single magnesium adatom on a bare InP(110) surface by PBEsol (remark: the same calculation in r2SCAN+rVV10 missed its lab check on barriers; the adatom is metastable, as it's lower once it enters or rearranges the surface) → adatom migration barrier for hopping in the most favourable direction 0.711 eV, ΔE_hop, second easiest direction 1.166 eV